Computed values

crystal & case & method & remark & ε∞ (mean) \\
\hline
tetragonal P42/nmc HfO2 with Sn substituting 3.12% of the cations & no applied stress, one SQS realization with cell contents Hf31SnO64 & GGA-PBEsol & not checked against measurements & 5.18 \\
Pca2_1 ZrO2:(Y,Ce) with 6.25% Y and 3.12% Ce on the cation sublattice and 1.56% charge-compensating V_O on the O sublattice & no applied stress, one SQS realization with cell contents Zr29Y2CeO63 & GGA-PBEsol & not checked against measurements & 5.50 \\
ZrO2 (polar orthorhombic Pca2₁) doped with Co on 3.12% of the cation sublattice and charge-balanced by vacancies on 1.56% of O sites & no applied stress, one SQS realization with cell contents Zr31CoO63 & LDA & not checked against measurements; the gap is narrow, which makes responses unsure & 5.54 \\
tetragonal (P42/nmc) Hf0.5Zr0.5O2 with Sr on 6.25% of the cation sites and compensating vacancies on 3.12% of the O sites & clamped to the polar phase's (111) plane at +2% biaxial strain, in its own lowest orientation, one quasi-random Hf15Zr15Sr2O62 cell & r2SCAN+rVV10 & not checked against measurements; the tetragonal cell is distorted, and is tetragonal only on average & 4.79 \\
tetragonal P42/nmc ZrO2 with Ti substituting 6.25% of the cations & on a (111) polar-phase template at -1% epitaxial strain, in its own energetically favored orientation, one Zr30Ti2O64 quasirandom configuration & LDA & not checked against measurements & 5.68 \\
tetragonal (P42/nmc) HfO2 with Y on 3.12% of the cation sites and Ta on 3.12% of the cation sites & stress-free, one quasi-random Hf30YTaO64 cell & HSE & not checked against measurements; the tetragonal cell is distorted, and is tetragonal only on average; the cell is held, and may deform if free & 4.44 \\
HfO2, tetragonal, S.G. P42/nmc, cation sites 12.5% Y and 12.5% Ta & no applied stress, one SQS realization with cell contents Hf24Y4Ta4O64 & r2SCAN+rVV10 & not checked against measurements; the tetragonal cell is distorted, and is tetragonal only on average & 4.76 \\
ZrO2:(Ga,Ta) in the polar Pca2₁ phase, on 3.12% and 3.12% of cation sites respectively & no applied stress, one SQS realization with cell contents Zr30GaTaO64 & r2SCAN+rVV10 & not checked against measurements & 5.06 \\
Y,F-codoped polar orthorhombic ZrO2 (Pca2₁) with Y on 12.5% of cation sites and F on 6.25% of anion sites & no applied stress, one SQS realization with cell contents Zr28Y4O60F4 & r²SCAN & not checked against measurements & 4.77 \\
HfO2 (polar orthorhombic Pca2₁) doped with Pr on 6.25% of the cation sublattice and charge-balanced by vacancies on 1.56% of O sites & no applied stress, one SQS realization with cell contents Hf30Pr2O63 & HSE & not checked against measurements & 4.39 \\
Hf0.5Zr0.5O2 (polar orthorhombic Pca2₁) doped with Sc on 6.25% of the cation sublattice and charge-balanced by vacancies on 1.56% of O sites & no applied stress, one SQS realization with cell contents Hf15Zr15Sc2O63 & r2SCAN+rVV10 & not checked against measurements & 4.85 \\
Ni-doped m-HfO2 (P21/c), 3.12 cat% Ni, with 1.56% compensating O vacancies & no applied stress, one SQS realization with cell contents Hf31NiO63 & GGA-PBEsol & not checked against measurements & 4.98 \\
ZrO2 (polar orthorhombic Pca2₁) doped with Be on 9.38% of the cation sublattice and charge-balanced by vacancies on 4.69% of O sites & no applied stress, one SQS realization with cell contents Zr29Be3O61 & r²SCAN & not checked against measurements; a more distorted form of the stress-free polar phase is lower & 4.76 \\
cation-anion co-doped m-Hf0.5Zr0.5O2 (P21/c), V on 12.5% of cation sites, N on 6.25% of anion sites & no applied stress, one SQS realization with cell contents Hf14Zr14V4O60N4 & r²SCAN & not checked against measurements & 5.06 \\
polar orthorhombic (Pca21) HfO2 with Al on 12.5% of the cation sites, Si on 6.25% of the cation sites and compensating vacancies on 3.12% of the O sites & stress-free, one quasi-random Hf26Al4Si2O62 cell & LDA & not checked against measurements & 4.79 \\
monoclinic (P21/c) ZrO2 with Sr on 6.25% of the cation sites and Mo on 6.25% of the cation sites & stress-free, one quasi-random Zr28Sr2Mo2O64 cell & HSE & not checked against measurements & 4.53 \\